Calculated properties

Co2Al5 in P63/mmc, no. 194, iron substituting for cobalt (6-fold site), 1 in 8 by DFT-LDA (remark: doubtful: it includes the strain energy of another functional's geometry) → substitution energy 0.71 eV
Ag2Zn3Ga2 in C2/m, no. 12, (100) surface, 8.6 Å film by hybrid DFT (HSE06) → workfunction 4.22 eV